Calculated properties

We ran r²SCAN+U on Li₂HgNiF₆ (P2₁/c) and found that its net magnetic moment is 0.0 μB per atom.

We ran r²SCAN+U on ZnNiF₄ (P1̄) and found that its net magnetic moment is 0.0 μB per atom.

We ran DFT-r2SCAN on Ti5PdZn2 (I4/mmm) and found that its net magnetic moment is 0.0 μB per atom.

When Ni2In-type MnCoSi (P63/mmc) is calculated with DFT-r2SCAN, the net magnetic moment is 0.0 μB per atom.

When VMn2Co5 (I4/mmm) is calculated with DFT-r2SCAN, the net magnetic moment is 1.9 μB per atom.

We ran r²SCAN+U on Sr₄Mo₃O₁₀ (Immm) and found that its net magnetic moment is 0.0 μB per atom.

When CaMg₁₄TiO₁₆ (P4/mmm) is calculated with r²SCAN+U, the net magnetic moment is 0.0 μB per atom.

We ran r²SCAN+U on Fe₃O₂F₄ (Cmmm) and found that its net magnetic moment is 0.1 μB per atom.

We ran DFT-r2SCAN on NbFeAl (P6̄2m) and found that its net magnetic moment is 0.0 μB per atom.

When Sr₂YMn₃O₈ (P4/mmm) is calculated with r²SCAN+U, the net magnetic moment is 0.0 μB per atom.

When Y₅Mg₄Pd (P4/mmm) is calculated with DFT-r2SCAN, the net magnetic moment is 0.1 μB per atom.

We ran DFT-r2SCAN on YPt₃O₆ (Cmmm) and found that its net magnetic moment is 0.0 μB per atom.

When CeIn₂GaCl₆ (P2₁/c) is calculated with r²SCAN+U, the net magnetic moment is 0.1 μB per atom.

We ran r²SCAN+U on Ce₄Pu₃O₁₂ (P1̄) and found that its net magnetic moment is 0.0 μB per atom.

We ran DFT-r2SCAN on V₃Mn₂Rh (P4/mmm) and found that its net magnetic moment is 0.1 μB per atom.

When Ni₁₅PdZn₄ (P4/mmm) is calculated with DFT-r2SCAN, the net magnetic moment is 0.4 μB per atom.

We ran DFT-r2SCAN on Ni₁₄RuGe (Amm2) and found that its net magnetic moment is 0.6 μB per atom.

We ran r²SCAN+U+rVV10 on RbInCrCl₆ (C2) and found that its net magnetic moment is 0.0 μB per atom.

We ran DFT-r2SCAN on YNb₂Co₂ (I4/mmm) and found that its net magnetic moment is 0.0 μB per atom.

When K2UI2Br4 (C2/m) is calculated with r²SCAN+U, the net magnetic moment is 0.0 μB per atom.

We ran DFT-r2SCAN on SrNiIO₆ (C2) and found that its net magnetic moment is 0.1 μB per atom.

When Y₅Sb₄ (P6₃/mcm) is calculated with r²SCAN+rVV10, the net magnetic moment is 0.2 μB per atom.

We ran DFT-r2SCAN on LaY₂Co (Cmcm) and found that its net magnetic moment is 0.0 μB per atom.

When Eu₅SiO₄Cl₆ (C2/c) is calculated with DFT-r2SCAN, the net magnetic moment is 2.2 μB per atom.